DFT results

bare Ru(0001) versus amorphous HfO2 with 6.7 OH per nm², initial uptake of tetrakis(dimethylamido)hafnium after the inhibitor methoxytrimethylsilane (100 Pa; a full layer wherever it stays), precursor at 10 Pa by transition-state theory on rev-vdW-DF2//r2SCAN+rVV10 (no better than guessing on published processes) (remark: this method missed its lab check on sticking probabilities; first steps on ideal surfaces, not a film's selectivity; one patch of a glass that a learned potential made; this approach missed its lab check on selectivity; uptake on HfO2 is rough; uptake on Ru(0001) is rough) => log10 of the uptake rate on Ru(0001) over that on HfO2 (150 °C) -14.9, log10 of the uptake rate on Ru(0001) over that on HfO2 (250 °C) -14.1, log10 of the uptake rate on Ru(0001) over that on HfO2 (350 °C) -13.3